Computed values

a regular As-As bond with added 2 H near the interface of Al2O3 on As-terminated In0.5Ga0.5As(001), 1.2 Å into the In0.5Ga0.5As from interface 1, the upper As-terminated (001) face of In0.5Ga0.5As against Al2O3
functional: DFT (r2SCAN)
remark: one site in one model; includes a wider rearrangement of the stack; not checked against measurements
final-minus-initial energy of the passivation reaction, exchanging atoms with molecular H2, at EF = Ev + Eg/2 of In0.5Ga0.5As: 0.14 eV

gaseous MoCpMe2⁺, triplet, cation of: (cyclopentadienyl)dimethylmolybdenum
functional: ωB97X-D3(BJ)
remark: a ground state's spin is unsure
net atomic charge of molybdenum in the Hirshfeld scheme: 0.77 e
Hirshfeld charge on the Cp ligand: 0.33 e
least positive Hirshfeld charge on one methyl ligand: -0.08 e
maximum Hirshfeld charge on a single methyl ligand: -0.02 e
Hirshfeld spin density on Mo: 1.79
integrated spin density on the cyclopentadienyl moiety (Hirshfeld partitioning): 0.13